How well do first-principles methods describe α-HgI2 (P42/nmc)?

Cohesive energy: calculated: r²SCAN+rVV10 1.54 eV/atom | measured: 1.31 eV per atom (heats of formation)
Formation energy: calculated: r²SCAN+D4 -0.348 eV/atom; vdW-DF3-opt2 -0.242 eV/atom; r²SCAN+rVV10 -0.328 eV/atom; HSE06+D3 -0.357 eV/atom | measured: -105 kJ/mol, or -0.363 eV/atom (formation enthalpy, 298 K); -105 kJ/mol, or -0.3628 eV/atom (formation enthalpy, red, 298.15 K); -105.4 kJ/mol, or -0.3641 eV/atom (formation enthalpy, tetragonal, 298 K)
Lattice constant a: calculated: rev-vdW-DF2 4.432 Å; r²SCAN+D3(BJ) 4.421 Å; PBE+D3(BJ) 4.411 Å | measured: 4.37 Å (C13 type)
Longitudinal speed of sound: calculated: r²SCAN+rVV10 1.89 km/s | measured: 1.896 km/s (tetragonal, 293 K, Hill average from single-crystal constants, ultrasonic pulse)
Lattice constant c: calculated: PBE+D3(BJ) 12.35 Å; rev-vdW-DF2 12.44 Å; r²SCAN+D3(BJ) 12.56 Å | measured: 12.34 Å (red); 12.443 Å; 12.36 Å (red, tetragonal (C13))
Bulk modulus: calculated: r²SCAN+D3(BJ) 13.76 GPa; LDA 17.66 GPa; rev-vdW-DF2 13.93 GPa; r²SCAN+rVV10 15 GPa; rVV10 17.39 GPa; MACE-MPA-0+D3(BJ) (machine-learned potential) 8.61 GPa | measured: 15.08 GPa (tetragonal, 293 K, adiabatic, Hill average of single-crystal elastic constants, ultrasonic pulse); 14.83 GPa (tetragonal, 293 K, isothermal, Hill average from single-crystal constants, ultrasonic pulse)